First-principles data

LDA run on KSnAs (P63mc), (10-10) surface, 14.2 Å film finished: work function = 3.53 eV
LDA run on Pd2GeSi (Pmn21), (100) surface, 3.5 Å film finished: work function = 4.98 eV
PBE run on AlSiY (100) surface (Cmcm, No. 63), t_film = 4.0 Å finished: work function = 3.52 eV
LDA run on Al2NbTaTe8, freestanding sheet finished: work function = 5.11 eV
r²SCAN run on AlTa (010) surface (Cmmm, No. 65), t_film = 6.3 Å finished: work function = 4.11 eV
optB88-vdW run on AlMoW (100) surface (I4mm, No. 107), t_film = 8.1 Å finished: work function = 3.88 eV
PW91 run on C2TaZr (110) surface (P4/mmm, No. 123), t_film = 6.9 Å finished: work function = 3.35 eV
LDA run on WMoN2 (P-3m1), (10-10) surface, 4.9 Å film finished: work function = 4.84 eV
revPBE run on YPbPS, (110) film, about 12 Å thick (on the ordered crystal's own axes), with In for the outermost Y finished: work function = 4.33 eV
PBE+U run on tistarite (titanium(III) oxide), (10-11) surface, t_film = 8.3 Å finished: work function = 3.49 eV; vs experiment: Ti2O3 (R-3c): work function = 3.9 eV (single crystal, (10-12) face, UHV cleaved)
LDA run on CSnZr2 MAX phase (11-20) surface, t_film = 8.4 Å finished: work function = 3.81 eV
PBE+D3(BJ) run on STeW (R3m, No. 160), freestanding sheet, 3 monolayers (remark: doubtful) finished: work function = 5.77 eV
PBE run on HfZr3 (P-6m2), (11-20) surface, 4.8 Å film finished: work function = 3.31 eV
PW91 run on C49 HfSi2 (Cmcm), (001) surface, 7.3 Å film finished: work function = 4.15 eV; vs experiment: HfSi2 (Cmcm): work function = 4.51 eV (298 K)
revPBE run on Rh2Sn (010) surface (Pnma, No. 62), t_film = 6.3 Å finished: work function = 4.26 eV
PBE run on orthorhombic palladium monogermanide (001) surface, t_film = 9.3 Å finished: work function = 4.25 eV
PBEsol run on Al2Ru (110) surface (Fm-3m, No. 225), t_film = 8.2 Å finished: work function = 4.44 eV
PW91 run on TiMg (Pm-3m), (110) surface, 14.1 Å film finished: work function = 3.62 eV
r²SCAN run on MoW5 (010) surface (Cmmm, No. 65), t_film = 6.7 Å finished: work function = 4.91 eV
r2SCAN+rVV10 run on VCoCu (Imm2), (010) surface, 14.0 Å film finished: work function = 4.59 eV
PBE+D3(BJ) run on MoNb2S8W (Cm, No. 8), freestanding sheet, 1-layer finished: work function = 5.95 eV
r²SCAN run on CNNb2 (100) surface (Imm2, No. 44), t_film = 6.0 Å finished: work function = 4.03 eV
PBE run on Mn2ZnAl (P4/mmm), (110) surface, 5.8 Å film finished: work function = 4.30 eV
optB88-vdW run on B3Ir2 (100) surface (C2/m, No. 12), t_film = 5.2 Å finished: work function = 5.47 eV